Calculated properties

## YPb2BiO6 [Fm-3m]
SevenNet-l3i5 (machine-learned potential) results
formation energy: -1.52 eV/atom

## InGaSc2N4 [P3m1], P3m1 site ordering, fraction of unlike pairs = 30%
MACE-MPA-0 (machine-learned potential) results
formation energy: -0.92 eV/atom

## Pt2PdCoSi4 [Pm]
revPBE results
formation energy: -0.58 eV/atom

## Ba2SrIrO6 [Fm-3m]
PBE results
remark: not the ground state
formation energy: -2.09 eV/atom